DFT results

r2SCAN gives Sm3Os in Pnma a CIELAB lightness L* of 79, a CIE a* of 0.00, a CIE 1976 b* coordinate of -2 and a colour coordinate C* (CIELAB) of 2.
r²SCAN+rVV10 predicts that Ir(HF2)F4 in No. 12 has a mean atomic volume of 12 A^3/atom.